formula	symmetry	case	functional	result
Sr2CoPdN	P4/mmm	K substituting for Sr, 1 in 12	DFT (PBEsol)	substitution energy 1.91 eV
ClCuI	P-1, No. 2	-	DFT (r2SCAN)	formation energy from the elements -0.51 eV atom⁻¹
Pd4BiP	Cm	-	PET-MAD-S 1.6 (machine-learned potential)	Debye temperature derived from elastic moduli 170.1 K
Ti2SnN	R3m	(11-20) surface, 7.7 Å film	DFT (PBEsol)	D(E) averaged from about 0.2 eV below to about 0.2 eV above E_F 0.653 states/eV per atom